Within r2SCAN+U, the (10-10) surface of CuCo5Au6O12 (P-31m) is found to have a surface formation energy of 1.12 J/m2.
Within r2SCAN, the (0001) surface plane of AgTi12B6O6N6 (P-62m) (another cut) is found to have a surface formation energy of 0.39 J/m2.
Within r2SCAN, the (10-11) surface of 6H-BaTcO3 (P63/mmc) (remark: may be polar) is found to have a surface formation energy of 1.28 J/m2.
The (211) surface plane of K2AlH5 (P4/mmm) was studied in r2SCAN, where its surface formation energy equals 0.29 J/m2.
Within HSE06, Zn4GeS6 (I-42d) is found to have an E_f of -0.80 eV/atom.
Li5AuO4 (C2/m) was studied in r2SCAN, where its ion-clamped dielectric constant (r²SCAN) equals 3.57.
CdZnGe2P4 (I-4) was studied in r2SCAN, where its ion-clamped dielectric constant (r²SCAN) equals 10.79.
CuScGaO4 (P2/m) was studied in r2SCAN, with faces that a learned potential relaxed and DFT didn't, where its E_form of a 5 nm particle from MLFF-relaxed slabs not re-relaxed in DFT equals -2.179 eV/atom.